Simulation summary

Compound; Case; Functional; Remark; A_iso(¹⁷⁷Hf) [MHz]; Dipolar ¹⁷⁷Hf hyperfine coupling constant T (A∥ = a_iso + 2T) [MHz]
monoclinic HfO2; F–Sr complex (F_O–Sr_Hf), charge 0, spin 1/2, on the O site with 3 Hf at a mean 2.08 Å, about C1 symmetry, nucleus: Hf with 7 O at 2.04 to 2.23 Å, 3.08 Å from the atom with the most spin; DD-PBE0 on HSE06 geometries; "this charge is never the stable one; the isotropic part lacks core polarization"; -6.72; -0.30